{"formula": "magnesium orthosilicate", "sg": "Cmc21", "case": "under 15 GPa pressure", "xc": "PBE0", "computed band-gap energy [eV]": 8.3, "experiment": "Mg2SiO4 (forsterite, Pnma) at ambient pressure: band gap 8.8 eV (298 K, approximate value)"}
{"formula": "InSiTe3", "sg": "P-31m", "xc": "rVV10", "remark": "doubtful: the gap is so narrow that the bands may be crossed or inverted", "computed band-gap energy [eV]": 0.1}
{"formula": "ScTaP2", "sg": "P4/mmm", "xc": "r2SCAN+SOC", "computed band-gap energy [eV]": 0.0}
{"formula": "Heusler TiRu2Sn", "sg": "Fm-3m", "xc": "WC", "computed band-gap energy [eV]": 0.0}
{"formula": "NbSn2", "sg": "I4/mmm", "xc": "HISS", "computed band-gap energy [eV]": 0.0, "experiment": "NbSn2 (Fddd): band gap 0 eV (a metal, no gap)"}
{"formula": "zinc-blende BeS", "sg": "F-43m", "xc": "sX-LDA", "computed band-gap energy [eV]": 3.6, "experiment": "band gap 5.5 eV"}
{"formula": "MgPb3Sn2Te6", "sg": "C2/m", "case": "under 4 GPa pressure", "xc": "PBE0", "remark": "doubtful: the k-mesh, or the interpolation on it, may be too coarse", "computed band-gap energy [eV]": 1.1}
{"formula": "Sc3GaN4", "sg": "Pmmm", "case": "+2.4% isotropic strain within the (010) plane", "xc": "HSE06", "computed band-gap energy [eV]": 1.6}